compound; symmetry; method; calculated band gap [eV]
SnZnAg2Se3S; No. 8; GW (G₀W₀@HSE06); 1.0